bare (0001) surface of α-Al₂O₃, Cl atom (in Cl2Si; bonded to Si, and to Al of the surface; Cl-Si 2.35 Å, Cl-surface Al 2.28 Å) of the adsorbed product of the step SiCl3* → SiCl2* + Cl* (earlier: Si2Cl6 dissociates at its bond to SiCl3; SiCl3 = trichlorosilyl), coverage = 0.73/nm2
functional: r2SCAN ΔSCF on r2SCAN+rVV10 geometries
remark: not checked against measurements; the product may have lower forms
Cl 2p3/2 binding energy minus that of Cl bonded to Si in gaseous Si₂Cl₆: -1.25 eV
Cl 2p3/2 binding-energy shift excluding final-state relaxation, relative to Cl bound to Si in gaseous Si₂Cl₆: -0.25 eV
Cl 2p3/2 core-level shift minus its initial-state part, relative to Cl bonded to Si in gas-phase Si₂Cl₆: -1.00 eV

OH-terminated amorphous InGaZnO₄ (6.9 OH nm⁻²), band of the Hf-O stretch of OH bonded to Ga and Hf (one mode per cell) at the reacting site after the step O-H* + HfCl4 → O-HfCl3* + HCl, simulation cell of 1.2 nm²
functional: PBEsol
remark: one small patch, and a learned potential made the glass; the product may have lower forms
mean internuclear distance r of the bonds taking part in the stretch: 2.130 Å

AlN, (Zn(Al)–Li(Al)) defect complex, charge -1, spin 1, about Cs symmetry, nucleus: N with 3 Al at 1.85 to 1.86 Å and 1 Zn at 2.04 Å, 5.19 Å from the atom with the most spin
functional: DD-PBE0 on HSE06 geometries
¹⁴N Fermi contact hyperfine constant: 3.64 MHz
¹⁴N dipolar HFCC A_dip (A∥ = A_iso + 2A_dip): 2.25 MHz
¹⁴N quadrupole coupling constant e²qQ/h: 1.01 MHz
∫(ρ↑ − ρ↓) dV over the atom's Voronoi cell: 0.084 electrons

monoclinic ZrO₂, (V(O)–Nb(Zr)) defect complex, charge state 0, total spin 1/2, O site with CN = 4 (avg. O–Zr 2.21 Å), point group ≈ C1
functional: DD-PBE0 on HSE06 geometries
total net spin on niobium atoms: 0.78 electrons
total net spin on oxygen atoms: 0.19 electrons
total net spin on zirconium atoms: 0.04 electrons